Simulation summary

formula; space group; system; method; a-axis length [Å]; c [Å]; average of the 6 shortest interatomic distances from the doping site [Å]; relative variation of the volume per atom [%]
WMoSTe3; P3m1; Mo-site Nb (Nb_Mo), 1 in 4; rev-vdW-DF2; 3.465; 13.54; 2.633; 0.855